| formula | space group | case | functional | c-axis resistivity–mean free path product [10⁻¹⁶ Ω m²] |
|---|---|---|---|---|
| BaRuCuGe2 | I-4m2 | - | r2SCAN | 101.0 |
| VW4 | R-3m | - | r2SCAN | 9.962 |
| Cd2AgZn | P4mm | - | PBEsol | 9.549 |
| W2MoPt | P4/mmm | - | r2SCAN | 6.655 |
| LaGeS | P4/nmm | - | PBEsol | 102.7 |
| ScZrRuAu | P4mm | on the lattice of ScZrRuRh | r2SCAN | 8.945 |
| LiIr | P-6m2 | - | AM05 | 893.7 |
| Hf2In2N | R-3m | on the lattice of Ti2In2N | r2SCAN | 17.46 |